Simulation summary

When the initial uptake of MoO2Cl2 after the inhibitor butyltrihydroxysilane (100 Pa; a full layer wherever it stays) on pristine TiN(100) against an amorphous Al2O3 surface carrying 7.2 OH groups per nm² (precursor gas at 10 Pa) is calculated with transition-state theory on optB88-vdW//r²SCAN+rVV10 (no better than guessing on published processes) (remark: r2SCAN+rVV10 missed its lab check on sticking probabilities; first steps on ideal surfaces, not a film's selectivity; one patch of a glass that a learned potential made; the limits are for a further step that takes 1 s or no time; the slab has a lower form; this approach missed its lab check on selectivity; uptake on Al2O3 may be too high; uptake on TiN(100) is rough), the lower limit of log10 of the uptake rate on TiN(100) over that on Al2O3 at 250 °C is -34.0, the lower limit of log10 of the uptake rate on TiN(100) over that on Al2O3 at 400 °C is -29.7, the upper bound of the log10 uptake-rate ratio of TiN(100) to Al2O3 at 250 °C is -21.6 and the upper bound of the log10 uptake-rate ratio of TiN(100) to Al2O3 at 400 °C is -17.2.